Relaxed structures from a DFT study of Fe on Ta's site in Ta2O5 (C2/c)

They can include metastable forms and reference structures, such as a clean host or a free molecule. Learned potentials proposed many of the starting structures, and made any amorphous part.

A periodic cell (FeO50Ta19, net moment 7 μB), relaxed in DD-RSH-CAM with forces of up to 0.12 eV/Å left:
70
Lattice="6.4114 -7.3006 0.0282 -7.7548 -2.4335 5.341 -5.068 -7.3006 -5.3974" pbc="T T T"
Ta -0.683 -13.418 -4.143
O -5.405 -6.766 -4.057
Ta -3.608 -10.907 -4.025
Fe -3.602 -6.297 -3.645
O -1.784 -14.913 -3.352
O -1.794 -10.043 -3.386
O 2.145 -11.938 -2.793
O -4.268 -9.453 -2.824
O -0.803 -12.392 -2.607
O -7.209 -9.989 -2.606
O -0.799 -7.553 -2.58
O -3.284 -11.759 -2.103
O 3.135 -9.414 -2.025
O -3.266 -7.015 -1.901
Ta -1.378 -10.924 -1.466
Ta -7.835 -8.528 -1.517
Ta -4.219 -13.197 -1.383
O -6.056 -12.754 -1.355
Ta -1.419 -6.088 -1.428
Ta 2.155 -11.001 -1.282
O 0.37 -10.281 -1.317
O -6.079 -7.858 -1.348
O 0.352 -5.41 -1.33
Ta -4.291 -8.562 -1.234
Ta 2.131 -6.056 -1.215
O -2.627 -14.321 -0.67
O -8.866 -11.835 -0.735
O -2.444 -9.411 -0.678
O 3.962 -6.962 -0.651
O -2.445 -4.533 -0.672
O 1.43 -2.668 -0.172
O -4.863 -14.873 -0.072
O -4.928 -10.041 -0.123
O 1.48 -7.535 -0.092
O -4.931 -5.133 -0.129
O -1.552 -11.971 0.02
O -7.858 -14.347 0.054
O -7.879 -9.451 0.057
O -1.455 -7.04 0.128
O -1.473 -2.179 0.076
O -4.043 -12.597 0.624
O -10.35 -10.088 0.584
O 2.433 -5.148 0.648
O -3.963 -7.649 0.69
O -3.942 -2.749 0.677
Ta -8.593 -10.907 1.182
Ta -2.129 -8.529 1.245
Ta -8.582 -6.138 1.232
Ta -2.124 -3.662 1.222
O -6.78 -11.597 1.296
O -0.33 -9.172 1.335
O -6.773 -6.733 1.291
O -0.331 -4.28 1.348
Ta 1.452 -8.533 1.433
Ta -4.989 -6.09 1.419
Ta -5.028 -10.971 1.461
O -3.131 -10.069 2.002
O -9.511 -7.639 2.026
O -3.109 -5.194 1.992
O -5.62 -9.488 2.571
O 0.788 -7.038 2.604
O -5.597 -4.61 2.552
O -8.557 -5.099 2.726
O -2.131 -7.557 2.793
O -4.619 -6.966 3.334
O -4.638 -2.08 3.329
Ta -2.783 -10.929 3.907
Ta -2.796 -6.07 3.912
O -1.01 -10.245 4.001
Ta -5.641 -3.601 4.094

A periodic cell (FeO50Ta19, charge -1, net moment 6 μB), relaxed in DD-RSH-CAM with forces of up to 0.23 eV/Å left:
70
Lattice="6.4114 -7.3006 0.0282 -7.7548 -2.4335 5.341 -5.068 -7.3006 -5.3974" pbc="T T T"
Ta -0.683 -13.442 -4.131
Ta -3.62 -10.955 -3.982
O -5.414 -6.775 -4.034
Fe -3.598 -6.141 -3.817
O -1.783 -14.935 -3.358
O -1.797 -10.063 -3.376
O 2.129 -11.896 -2.79
O -4.275 -9.481 -2.809
O -0.808 -12.408 -2.595
O -7.202 -9.992 -2.608
O -0.798 -7.554 -2.59
O -3.302 -11.823 -2.048
O 3.137 -9.397 -2.007
O -3.28 -6.978 -1.995
Ta -1.407 -10.946 -1.463
Ta -7.842 -8.524 -1.491
Ta -1.461 -6.078 -1.468
O -6.08 -7.846 -1.365
Ta -4.245 -13.326 -1.304
O -6.06 -12.789 -1.32
Ta 2.134 -10.969 -1.281
O 0.344 -10.274 -1.33
Ta -4.281 -8.497 -1.277
O 0.332 -5.425 -1.342
Ta 2.112 -6.062 -1.218
O -2.535 -14.31 -0.666
O -8.848 -11.855 -0.727
O -2.456 -9.405 -0.689
O -2.456 -4.527 -0.68
O 3.959 -6.964 -0.643
O -4.91 -14.949 -0.171
O -4.939 -9.98 -0.121
O 1.478 -7.554 -0.1
O -4.938 -5.11 -0.117
O 1.446 -2.685 -0.122
O -7.875 -14.362 0.068
O -1.499 -11.941 0.059
O -7.858 -9.47 0.061
O -1.473 -7.04 0.093
O -1.474 -2.177 0.087
O -10.32 -10.11 0.58
O -3.97 -12.505 0.654
O -3.962 -7.624 0.666
O 2.421 -5.175 0.662
O -3.946 -2.751 0.679
Ta -8.583 -10.934 1.191
Ta -2.128 -8.523 1.226
Ta -8.56 -6.108 1.233
Ta -2.131 -3.659 1.231
O -6.761 -11.596 1.292
O -0.337 -9.168 1.338
O -6.758 -6.726 1.305
O -0.346 -4.299 1.343
Ta -4.999 -10.955 1.418
Ta 1.452 -8.528 1.444
Ta -4.98 -6.068 1.428
O -3.128 -10.055 2.003
O -9.501 -7.613 2.004
O -3.11 -5.196 1.999
O -5.612 -9.485 2.578
O 0.808 -7.033 2.574
O -5.588 -4.616 2.586
O -8.547 -5.098 2.748
O -2.141 -7.551 2.771
O -4.62 -6.976 3.342
O -4.626 -2.094 3.333
Ta -2.802 -10.934 3.915
Ta -2.803 -6.088 3.929
O -1.015 -10.276 4.006
Ta -5.652 -3.599 4.138
